First-principles data

Cs2CeScSe4 [#164]; r2SCAN+rVV10; mean atomic volume: 31.7 A^3/atom
RbZnI3 [#36]; r2SCAN+rVV10; mean Bader charge on rubidium atoms: 0.87 e; mean Bader charge on zinc atoms: 0.80 e; mean Bader charge on iodine atoms: -0.55 e
Ba2InGa3Al4 [#115]; DFT (r2SCAN); average Bader volume of Ba: 26.7 Å³; average Bader volume of In: 29.2 Å³; average Bader volume of Ga: 28.4 Å³; average Bader volume of Al: 17.1 Å³
Pd9InBi2 [#123]; DFT (r2SCAN); Pd–In nearest-neighbor distance: 2.82 angstrom; Pd–Pd nearest-neighbor distance: 2.82 angstrom; Pd–Bi nearest-neighbor distance: 2.86 angstrom
Y5NbRu6 [#71]; DFT (r2SCAN); ρλ along the worst axis: 13.3 ×10⁻¹⁶ Ω m²
BiSc6O12 [#148]; DFT (r2SCAN); Bi 6s orbital occupancy per atom: 0.9; occupied Bi 6s band center relative to the Fermi level: -8.41 eV; Bi 6p orbital occupancy per atom: 1.1; occupied Bi 6p band center relative to the Fermi level: -3.98 eV; Sc 3d orbital occupancy per atom: 1.2; occupied Sc 3d band center relative to the Fermi level: -2.26 eV
Ga2Se5 [C2/m]; GW (G0W0@r2SCAN); calculated band gap: 1.99 eV
Pa2InSb3 [#115]; r2SCAN+rVV10; average interband contribution to Im(ε) in the 800–2500 nm range: 32
C16H16Np [#14]; r2SCAN+rVV10; net magnetization: 0.09 μ_B/atom
Zr2CoNi [#11]; DFT (r2SCAN); E_f: -0.33 eV per atom
Mg7Ag2Zn2 [#44]; DFT (r2SCAN); D(EF): 0.34 per eV per atom
Sc2Ir12P7 [#174]; DFT (r2SCAN); D(EF): 0.46 per eV per atom
BaHfV2O8 [#164]; hybrid DFT (HSE06); calculated smallest direct gap: 4.69 eV; calculated E_gap with SO coupling: 4.65 eV; calculated minimum direct band gap with spin-orbit coupling: 4.65 eV
CaNi2As2 [#164]; DFT (r2SCAN); average Bader volume of Ca: 13.5 Å³; average Bader volume of Ni: 14.2 Å³; average Bader volume of As: 23.7 Å³
Ba3Fe2ZrO9 [#164]; hybrid DFT (HSE06); largest unsigned sphere-projected magnetic moment among iron sites: 3.60 μB; largest unsigned sphere-projected magnetic moment among oxygen sites: 0.10 μB
cubic perovskite lead titanate; DFT (r2SCAN); Pb 6s orbital occupancy per atom: 1.9; occupied Pb 6s band center relative to the valence band maximum: -5.67 eV; Pb 6p orbital occupancy per atom: 0.8; occupied Pb 6p band center relative to the valence band maximum: -3.66 eV; Ti 3d orbital occupancy per atom: 1.9; occupied Ti 3d band center relative to the valence band maximum: -3.72 eV